Simulation summary

SrPd4Si [No. 51], V_Pd^{×} (site 1 of 3), 24-atom cell, μ_i = μ_i(pure element)
functional: PET-OMat-S (machine-learned potential)
formation energy: 1.52 eV

CoNi2CuAl4 [No. 99], Ni_Al^{×} (next to 6 Al, 4 Cu and 4 Ni), 32-atom cell, μ_i = μ_i(pure element)
functional: DFT-PBEsol
formation energy: 0.64 eV

Ta6Nb2CN3 [P2/m], neutral Ta vacancy (site 2 of 3), 24-atom cell, from the pure elements
functional: MS1
remark: doubtful: it includes the strain energy of another functional's geometry
formation energy: 2.58 eV

Fe4RhPt [No. 216], Rh_Pt^{×}, 24-atom cell, μ_i = μ_i(pure element)
functional: hybrid DFT (HSE06)
remark: doubtful: it includes the strain energy of another functional's geometry
formation energy: 0.53 eV

Ta3Ru2Al [No. 123], V_Ta^{×} (next to 4 Al, 4 Ru and 4 Ta), 24-atom cell, μ_i = μ_i(pure element)
functional: DFT (r2SCAN)
formation energy: 2.23 eV

ScTiAl6 [P4/mmm], neutral Ti vacancy, 64-atom cell, from the pure elements
functional: hybrid DFT (HSE06)
remark: doubtful: it includes the strain energy of another functional's geometry
formation energy: 1.35 eV

LiMnBO3 [No. 174], V_O^{×} (site 3 of 3), 36-atom cell, μ_i = μ_i(pure element)
functional: DFT-PBEsol
remark: not the ground state
formation energy: 6.03 eV

I [No. 5], V_I^{×} (site 1 of 4), 24-atom cell, μ_i = μ_i(pure element)
functional: DFT (r2SCAN)
remark: doubtful: it includes the strain energy of another functional's geometry
formation energy: 1.18 eV

Zn2In3AlO8 [R-3m], neutral Zn vacancy, 28-atom cell, from the pure elements
functional: SevenNet-0 (machine-learned potential)
formation energy: 5.61 eV

TiWRh3Co3 [P-4m2], neutral Rh-on-Ti antisite, 32-atom cell, from the pure elements
functional: PET-OMat-S (machine-learned potential)
formation energy: 2.78 eV

Ga6AlSb7 [P1], neutral Ga vacancy (site 4 of 6), 28-atom cell, from the pure elements
functional: DFT (r2SCAN)
formation energy: 2.54 eV

Zr6PtPd [No. 200], V_Pt^{×}, 32-atom cell, μ_i = μ_i(pure element)
functional: SevenNet-l3i5 (machine-learned potential)
formation energy: 4.34 eV